Simulation summary

r2SCAN predicts that Al4 Au3 Pd1 Sr2 in P4̄m2, no. 115 has a principal component of the electric field gradient at the strontium site of 1.52 ×10²¹ V/m², a (V_xx − V_yy)/V_zz at the Sr site of 0.55, an abs(C_Q) for Sr of 11.2 MHz, a frequency of the uppermost Sr NQR line of 1.82 MHz, a principal component of the electric field gradient at the palladium site of 7.83 ×10²¹ V/m² and a (V_xx − V_yy)/V_zz at the Pd site of 0.00.
r2SCAN predicts that Ba2MgAl2 in C2/m has a product of resistivity and electron mean free path along the least favourable axis of 46.6 ×10⁻¹⁶ Ω m².
HSE06 predicts that Ba4YMn3O12 in R-3m has a calculated direct band gap of 0.37 eV.
r2SCAN+rVV10 gives Fr2AgBr5 in I4mm an average electron effective mass of 4.30 mₑ.
r2SCAN+U shifted to the HSE06 gap predicts that Fe6 O15 Ti4 in P1̄, no. 2 has a refractive index for 589 nm light polarised at an angle of 30° to the a-axis of 2.30, a n(589 nm) nearly ⊥ ab of 2.41 and a refractive index at 589 nm in a direction 53° from the b axis of 2.52.
r2SCAN gives Al8 Co4 Y1 in I4/mmm, no. 139 an Im ε_inter at ħω = 3 eV of 17 and an Im ε_inter at ħω = 5 eV of 13.
r2SCAN gives Mg1 Rh1 Sr1 Zn1 in R3m, no. 160 a density of states at the Fermi level of 0.42 per eV per atom.
r2SCAN predicts that Ba5 In5 Sn1 in P6̄m2, no. 187 has an enthalpy of formation of -0.64 eV atom⁻¹.